Calculated properties

| compound | system | method | remark | net Mo growth per cycle (400 °C) [atoms/nm²] |
|---|---|---|---|---|
| molybdenum thermal ALD on Mo(110), precursor Mo(C₆H₆)(CO)₃, second reactant O₂, third reactant H₂ | doses: 10 Pa for 2 s then 100 Pa for 10 s then 100 Pa for 10 s, with 5 s purges | a mean-field microkinetic model on r2SCAN+rVV10//rev-vdW-DF2 (worse than guessing on published processes) | this model missed its lab check; the model has no sink for the precursor's carbon, so any that stays limits growth; saturation is unsure, as dense layers rebuild the surface; self-limited growth, with solid MoO2 favoured; the precursor alone deposits more if its residues can form a compound | 3.9 |